DFT results

- InAs (Pa-3), (001) surface, 7.5 Å film: DFT (PBE) (remark: doubtful: the cells may differ in a second way, such as a distortion that only some of them made, so their differences needn't come from the stated change) EA 4.1 eV [measured: InAs (cubic, F-43m): electron affinity 4.9 eV]
- Ni2Pt, slab model of the (110) surface, approximately 8 Å thick, {100} in cubic notation, with palladium replacing the outermost platinum: DFT-LDA near-Fermi-level density of states (DOS, window half-width ≈ 0.2 eV) 1.783 states/eV per atom, spin polarisation in the vicinity of the Fermi level -60.32 %, highest spin magnetic moment among all atomic sites 0.718 Bohr magnetons
- Ga7Pt3 (Im-3m, No. 229), neutral Pt vacancy defect, 40 atoms per supercell: r2SCAN meta-GGA near-Fermi-level density of states (DOS, window half-width ≈ 0.4 eV) 0.219 states/eV per atom
- Al3PAs2 (I-4m2, No. 119), neutral As-on-Al antisite (next to 4 As), 30-atom supercell, referenced to the pure elements: MS2 (remark: doubtful: it includes the strain energy of another functional's geometry) formation energy E_f 2.8 eV
- FeTeSe (Pmn21, No. 31): DFT (PBE) mean atomic volume 19 Å³ per atom
- FeSbO4 (Cmmm, No. 65), neutral Sb vacancy defect, 24-atom supercell, referenced to the pure elements: DFT (PBEsol) (remark: doubtful) formation energy E_f 6.7 eV
- ordered NbMoSe2.5Te1.5 (Pm, No. 6), neutral Mo vacancy defect (site 1 of 2), 24 atoms per supercell: PBE+D3(BJ) (remark: doubtful: the average over energy may be far from the value at the Fermi level itself, and can even change the other way) near-Fermi-level density of states (DOS, window half-width ≈ 0.4 eV) 0.662 states/eV per atom
- ordered VOCl0.5Br0.5 (Pmm2, No. 25), isolated sheet, 2-layer: PBE+D3(BJ) N(EF) 0.820 states/eV per atom, spin polarisation in the vicinity of the Fermi level 100 %, highest spin magnetic moment among all atomic sites 1.914 Bohr magnetons
- AlN (F-43m, No. 216): PET-OMat-S (machine-learned potential) K0 190 GPa [measured: AlN (wurtzite, P63mc): bulk modulus 220 GPa]
- Si3C (P-4m2, No. 115): DFT (PBE) near-Fermi-level density of states (DOS, window half-width ≈ 0.4 eV) 0.128 states/eV per atom
- As4Se3S3, sheet: DFT (PBE) (remark: doubtful) IP 5.3 eV
- cubic perovskite SrNbO3 (Pm-3m): r2SCAN meta-GGA cell parameter a 4.037 Å, mass per unit volume 5.767 g/cm^3, average distance from each atom to its closest neighbor 2.186 Å, mean interatomic distance between strontium and its 12 nearest neighbouring atoms 2.855 Å [measured: a = 4.023 Å (cubic perovskite)]
- ScIn2Al3N6 (P31m): PET-OMat-S (machine-learned potential) K0 150 GPa
- ilmenite-type MgGeO3: r2SCAN meta-GGA formation energy -2.3 eV atom⁻¹ [measured: MgGeO3 (phase not stated): formation enthalpy -1208.3 kJ/mol (298 K)]
- ordered BiSbSe1.5Te1.5 (Cm, No. 8): r2SCAN+D3(BJ) (remark: doubtful: it includes the strain energy of another functional's geometry) formation energy -0.2 eV atom⁻¹
- R-Nb2O5, (110) face, 11.0 Å slab: HSE06@PBE EA 3.6 eV [measured: Nb2O5 (phase not stated): electron affinity 4.33 eV]